According to r2SCAN ΔSCF on HSE06 geometries, an O atom (bonded to 1 Al at 1.78 Å, 1 Ga at 1.87 Å and 1 In at 2.35 Å; bonded to the added Al; 3.9 Å into the amorphous InGa3Zn2O8 from the interface) at Al on Ga's site (charge 0; 2.1 Å into the amorphous InGa3Zn2O8 from the interface) in a stack of a-Al$_{2}$O$_{3}$-coated a-InGa$_{3}$Zn$_{2}$O$_{8}$ (remark: atoms' shifts narrowly missed their lab check; one small model of the interface) has a ΔE$_{B}$(O 1s) relative to the same atom in the defect-free system of -0.07 eV.

According to r²SCAN, C interstitial near the interface of SiO$_{2}$ on the (0001) and (000-1) faces of 4H-SiC, model 3 (1.5 Å into the 4H-SiC from interface 1, the Si face, (0001), of 4H-SiC against SiO2, bonded to 2 C + 1 Si at charge +2, bonded to 1 C + 3 Si at charge -2, Fermi level at the VBM of 4H-SiC, against graphite) (remark: one site in one model; its depth differs with its charge; not checked against measurements) has an E$_{f}$ (q = -1) of 6.45 eV and an E$_{f}$ (q = -2) of 9.11 eV.

According to r²SCAN, Al$_{3}$Sc (scandium trialuminide) (Pm$\bar{3}$m, #221) (L12 structure, P = 4 GPa held constant, (111)[11$\bar{2}$] shear, other stresses relaxed, stress and strain zeroed at the hydrostatic state) has a strain enthalpy at 1.4% shear strain of 0.9 meV per atom, a strain enthalpy at 3.5% shear strain of 5.6 meV per atom, a strain enthalpy at 7% shear strain of 21.3 meV per atom, a strain enthalpy at 10.5% shear strain of 44.3 meV per atom, a strain enthalpy at 14% shear strain of 71.0 meV per atom and a strain enthalpy at 17.5% shear strain of 98.9 meV per atom.

At the GGA-PBEsol level, the band of the C-C stretch of CH bonded to two C (mixed with the bend of CH bonded to two C; the 3rd highest in wavenumber of 4 such; one mode per cell) at the reacting site after the step O-H* + SiPh(OMe)3 → O-SiPh(OMe)2* + MeOH on hydroxylated α-cristobalite SiO$_{2}$(101) (single silanols, 4.9 OH/nm²) (1.6 nm² surface cell) (remark: another conformer than in r2SCAN+rVV10; the product may have lower forms) shows an average length of the stretching bonds of 1.403 angstrom.

According to DD-RSH-CAM, the Fe$_\text{i}$ defect in luzonite-type Ga$_{0.75}$Al$_{0.25}$As (alloy with ordered site occupancies) (remark: a lower state may be missing; a less sure level; this method missed its lab check on levels) has an E$_{ZPL}$ (electron capture, initial charge +2) of 0.95 eV, a structural relaxation energy after a defect of charge +2 captures an electron of 0.33 eV, a PL peak position for radiative electron capture by the +2 charge state of 0.62 eV and an emission bandwidth at 300 K for electron capture by a center of charge +2 of 0.31 eV.

According to optB86b-vdW on r2SCAN geometries, Ir solute in TiSi (titanium monosilicide) (Pnma, #62) (element-rich limits at μ$_{i}$ = μ$_{i}$(pure element) or where a vacancy formation energy reaches zero, other compounds neglected) (remark: not checked against measurements) has a Q$_{int}$ (equilibrium, Ti-rich, from the most stable site) of 5.37 eV and a Q$_{int}$ (equilibrium, Si-rich, from the most stable site) of 4.39 eV.

According to optB88-vdW//rev-vdW-DF2, the reaction MoCp(CO)2(NO)* → MoCp(CO)(NO)* + CO* on Mo(321) precovered with 10.8 H per nm² (supercell area of 1.67 nm²) (remark: the same calculation in rev-vdW-DF2 missed its lab check on clean surfaces' barriers) has an E$_{a}$,app (from the gas-phase reactant) of -3.90 eV and a ΔΔE_TS (covered − clean, each vs. gas phase) of 1.68 eV.

At the r²SCAN level, N$_\text{O}$-Si$_\text{Ga}$ in InGaZnO$_{4}$ (IGZO) (P2/m, #10) (ordered-cation cell, O site, neighbours 2 Ga + 2 Zn, d$_{avg}$ = 2.03 Å, M = 0 μB (q = +2), M = 1 μB (q = +1), metastable at q = +2) (remark: one charge would lose its carrier to a band; from an extrapolated curve; such values missed their lab check) shows a ΔE$_{rel}$ at q = +2, initial geometry q = +1 of 0.46 eV and a ΔE$_{rel}$ at q = +1, initial geometry q = +2 of 3.88 eV.